Computed values

| Crystal | Space group | Method | Formation energy [eV per atom] |
|---|---|---|---|
| YbZrWO6 | P4mm | DFT-PBEsol | -2.87 |
| AlYN2 | P4/mmm | DFT-r2SCAN | -1.24 |